amorphous HfO2 on amorphous InGa3Zn2O8, added F atom (bonded to 1 Zn at 2.09 Å and 2 Hf at 2.19 to 2.52 Å; 0.2 Å into the amorphous HfO2 from the interface) at an O vacancy with added 2 F (charge 0; 1.4 Å into the amorphous HfO2 from the interface) in a stack | PBEsol ΔSCF on HSE06 geometries (remark: atoms' shifts narrowly missed their lab check; one small model of the interface; includes a wider rearrangement of the stack) | core-level F 1s binding energy (on a scale that puts the mean O 1s line of the amorphous HfO2 at 531 eV, calibrated to one measured line of each element): 685.32 eV
clean monoclinic HfO2(001) slab, F atom (bonded to W, and to 2 Hf of the surface; one of 2 alike) of intact adsorbed WF6, θ = 0.95 nm⁻² | HSE06 ΔSCF on r2SCAN+rVV10 geometries (remark: its lab check passed, but had no case like this; the surface is metastable, as it has a lower form; at best metastable, as a reacted form is lower; a bond of the surface opens) | core-level F 1s binding energy (from the vacuum level of the adsorbate-free surface, calibrated to one measured line): 691.97 eV
α-cristobalite-type SiO2(101) with 4.9 CH3/nm² attached to surface silicon atoms, F atom (in CHF2; bonded to C; one of 2 alike) of reacted CF2 (turned into CHF2 (with H from the slab, on C)), θ = 0.61 nm⁻² | HSE06 ΔSCF on r2SCAN+rVV10 geometries (remark: its lab check passed, but had no case like this; other products may be lower) | core-level F 1s binding energy (from the vacuum level of the adsorbate-free surface, calibrated to one measured line): 691.83 eV
hydroxylated anatase TiO2(001), with 4.7 terminal OH per nm², F atom (in F3Ti; bonded to Ti; one of 3 alike) of the adsorbed product of the step O-H* + TiF4 → O-TiF3* + HF, coverage 0.78 per nm² | r2SCAN ΔSCF on r2SCAN+rVV10 geometries (remark: its lab check passed, but had no case like this; the real surface's full reconstruction is left out; the product may have lower forms) | core-level F 1s binding energy (from the vacuum level of the adsorbate-free surface, calibrated to one measured line): 690.04 eV
OH/H-terminated Si(100)-(2×1) (one of each per dimer, all OH on the same side of the dimer row), F atom (bonded to Ta; F-Ta 1.85 Å) of intact adsorbed TaF5, θ = 0.85 nm⁻² | PBEsol ΔSCF on r2SCAN+rVV10 geometries (remark: its lab check passed, but had no case like this; the surface is metastable, as it has a lower form; less sure, as electrons probably drifted into a level that the hole pulls down) | core-level F 1s binding energy (from the vacuum level of the adsorbate-free surface, calibrated to one measured line): 690.75 eV
Si0.5Ge0.5(100)-2×1 with 1 ML of H (one on every dimer atom), F atom (in F3S; bonded to S; F-S 1.75 Å; one of 2 alike) of reacted SF4 (split into F3S (on Ge) and F (on Si)), θ = 0.82 nm⁻² | PBEsol ΔSCF on r2SCAN+rVV10 geometries (remark: its lab check passed, but had no case like this; one random arrangement of the alloy; other products may be lower) | core-level F 1s binding energy (from the vacuum level of the adsorbate-free surface, calibrated to one measured line): 688.82 eV